Calculated properties

With PBEsol, we obtain for the (111) surface of Pd in Fm-3m (4.5 Å film) an electronic density of states near the Fermi level (within about 0.2 eV) of 2.379 states/eV per atom. Calculations on a neutral arsenic interstitial (As(i)) in cubic boron arsenide in F-43m, cubic (32-atom cell, As-rich) with PBEsol yield an E_f of 7.60 eV.